{"compound": "amorphous InGaZnO4 (cooled at 3 K/ps)", "system": "O atom (neighbours Ga at 1.82 Å (which has 4 O), Ga at 1.89 Å (4 O), In at 2.24 Å (6 O); 1.53 Å from the defect) at an O vacancy (charge +2; the missing O was bonded to 2 Ga and 1 Zn; nearest metals Ga at 1.9 Å, Ga at 2.0 Å, Zn at 2.7 Å, Zn at 2.8 Å and Zn at 3.2 Å), 1 eV broadening, energy scale calibrated to ZnO's measured peak", "method": "LAK with a full core hole on r2SCAN geometries", "remark": "such values missed their lab check; a learned potential made the glass", "onset of the O K-edge absorption (where the cross-section reaches 0.25 Mb) [eV]": 532.36, "centroid of the O K-edge absorption (over 528 to 548 eV) [eV]": 538.59, "peak energy of the O K-edge absorption (1st of 2 peaks) [eV]": 534.1, "peak energy of the O K-edge absorption (2nd of 2 peaks) [eV]": 539.2}
{"compound": "Cu(111) with an adatom", "system": "reaction Cu(acac)2* → Cu(acac)2(g) at the added Cu atom (originally bonded to 3 Cu), 1.37 nm² cell", "method": "r2SCAN+rVV10", "remark": "not checked against measurements; crowded by its periodic images", "desorption energy of the etch product [eV]": 1.95}
{"compound": "4H-SiC", "system": "nickel dopant on a silicon site, hexagonal Si position in the 4H lattice, charge q = -1, 3 unpaired e⁻, free-carrier scattering omitted, defects at 1E20/cm3", "method": "PBEsol (partly with r2SCAN force constants) + T-matrix and Boltzmann transport", "remark": "the same calculation in r2SCAN missed its lab check on dopants that give free carriers; leaves out scattering by the defect's spin or reorientation; from a small supercell, whose images affect the defect strongly", "mean phonon-defect scattering rate from the mass change alone (2 THz) [ns⁻¹]": 0.11, "mean phonon-defect scattering rate from the mass change alone (3 THz) [ns⁻¹]": 0.65, "mean phonon-defect scattering rate from the mass change alone (4 THz) [ns⁻¹]": 2.8, "mean phonon-defect scattering rate from the mass change alone (6 THz) [ns⁻¹]": 40, "mean phonon-defect scattering rate from the mass change alone (8 THz) [ns⁻¹]": 90, "mean phonon-defect scattering rate from the mass change alone (12 THz) [ns⁻¹]": 43}
{"compound": "diamond cubic Si", "space_group": "Fd-3m, #227", "system": "substitutional vanadium atom", "method": "DD-RSH-CAM", "remark": "a charge may not be stable; this method missed its lab check", "highest stable charge [e]": 1}
{"compound": "Si in place of Al paired with C in place of N at the 180° domain wall on (21-30) in wurtzite AlN", "system": "an IDB* with a kink every 2½ cells, whose step moves those kinks, charge 0, defect at (0.333, 0.667, 0) and (0.333, 0.667, -0.5) of the non-polar parent's cell, one defect per 82 Å² of wall", "method": "LDA on r2SCAN+rVV10 geometries", "remark": "not checked against measurements", "binding energy to the wall (positive if they attract) [eV]": 0.103, "size of its energy difference between the two domains [eV]": 0.718}
{"compound": "α-cristobalite SiO2(101) with 4.9 Si-CH3 per nm²", "system": "band of the umbrella of CH3 bonded to Si (mixed with the Si-C stretch of CH3 bonded to Si; 8 modes per cell), 1.6 nm² cell", "method": "GGA-PBEsol", "remark": "such values missed their lab check in r2SCAN+rVV10", "harmonic wavenumber (intensity-weighted mean) [cm-1]": 1224}
{"compound": "gas-phase reaction Ni(EtCp)2 + NH3 → Ni(EtCp)(NH2) + EtCpH", "method": "r2SCAN-D4//PBE0-D3(BJ)", "remark": "not checked against measurements", "reaction enthalpy at 298 K [kJ/mol]": 124.3}
{"compound": "cubic (B1) GaN with 2.08% cation-site Be and 2.08% anion-site O substitution", "system": "relaxed lattice parameters and positions (zero stress), one Ga47BeN47O SQS, no configurational averaging", "method": "HSE06 on r2SCAN+rVV10 geometries", "remark": "the same calculation in r2SCAN+rVV10 missed its lab check", "energy relative to the wurtzite phase [meV per formula unit]": 939.7}
{"compound": "the gas-phase reaction HfEt(OMe)3 → Hf(OMe)3 + Et", "method": "CCSD(T)//PBE0-D3(BJ)", "remark": "not checked against measurements", "bond dissociation enthalpy at 298 K [kJ/mol]": 296.6}
{"compound": "bare NiSi(010), in the setting Pnma, whose b is the shortest axis", "system": "Cl atom (bonded to Si of the surface) of reacted SiMe2Cl2 (split into C2H6ClSi (on Ni and Si) and Cl (on Si)), coverage 0.89 per nm²", "method": "RPBE ΔSCF on r2SCAN+rVV10 geometries", "remark": "not checked against measurements; the thin slab distorts; the surface is metastable, as it has a lower form; other products may be lower", "core-level Cl 2p3/2 binding-energy shift (relative to Cl bonded to Si in gaseous SiMe2Cl2, after adding the adsorbate-free surface's work function) [eV]": -2.42}
{"compound": "Ru(0001) with 1.0 F/nm² on the terrace", "system": "etch step *RuO3 + *F → RuO3F(g) (the Ru is an adatom, and takes F from the terrace), 1.01 nm² slab cell", "method": "RPBE//r2SCAN+rVV10", "remark": "not checked against measurements; a structure isn't fully relaxed; its electronic state is in doubt; other bonds change too; the open-shell product is less sure", "desorption energy of the gaseous product [eV]": 3.35}
{"compound": "a single Rh adatom on bare tetragonal W2N(001), of the β-Mo2N type", "method": "r2SCAN+rVV10", "remark": "this method missed its lab check on metal adatoms; the slab's magnetism may be an artefact; the surface is metastable, as it has a lower form", "adsorption energy from the free atom (negative if bound) [eV]": -5.700}